Simulation summary

r2SCAN meta-GGA predicts that cubic Co$_4$MnSc (space group F$\bar{4}$3m, #216) has a magnetic moment of 1.65 μ_B/atom. r2SCAN+rVV10 gives tetragonal Cl$_5$CsRe (space group P4/mmm, #123) a largest site-resolved magnetic moment of 1.72 μ_B, a magnetization of 0.00 T and an energy advantage of parallel spin alignment over the best alternative arrangement of -55.5 meV per magnetic atom. r2SCAN meta-GGA predicts that orthorhombic CsCuF$_5$ (space group Immm, #71) has a calculated band gap E$_g$ of 0.68 eV. r2SCAN+rVV10 predicts that chalcopyrite InLiTe$_2$ has a K$_0$ of 28 GPa. r2SCAN meta-GGA predicts that tetragonal AuGdLa (space group I4mm, #107) has a largest site-resolved magnetic moment of 7.36 μ_B, a magnetization of 1.17 T, a magnitude of the spin polarization at the Fermi level of 17 % and an energy advantage of parallel spin alignment over the best alternative arrangement of 42 meV per magnetic atom. r2SCAN meta-GGA predicts that orthorhombic CuGaTa (space group Cmcm, #63) has a calculated band gap E$_g$ of 0.00 eV. r2SCAN+U predicts that monoclinic Cr$_3$O$_8$Rb (space group C2/m, #12) has a ΔH$_f$ of -1.96 eV atom⁻¹. r2SCAN+rVV10 predicts that CaB2O4 (space group Pbcn) (no spin) has a calculated minimum direct band gap of 6.15 eV. vdW-DF-cx predicts that tetragonal BrCa$_2$ClF$_2$ (space group P4mm, #99) has a ΔH$_f$ of -3.22 eV atom⁻¹. r2SCAN meta-GGA predicts that UNi2 (space group P6/mmm) (remark: the magnetic order is undecided) has a largest site-resolved magnetic moment of 0.36 μ_B, a magnetization of 0.00 T, a magnitude of the spin polarization at the Fermi level of 0.0 % and an energy advantage of parallel spin alignment over the best alternative arrangement of -1.5 meV per magnetic atom. In experiments on UNi2 (hexagonal Laves, P63/mmc), the saturation moment per atom is 0.0433 μB. r2SCAN meta-GGA predicts that orthorhombic La$_4$NiPbSb$_3$ (space group Immm, #71) has a density of 6.83 g/cm3, an E$_{hull}$ (compound itself excluded from the hull) of 56 meV atom⁻¹, a cohesive energy of the solid of 4.58 eV atom⁻¹ and a total DOS at the Fermi energy of 0.30 per eV per atom. HSE06 hybrid DFT predicts that cubic Cs$_2$F$_6$LiSc (space group Fm$\bar{3}$m, #225) has a calculated band gap E$_g$ of 9.21 eV.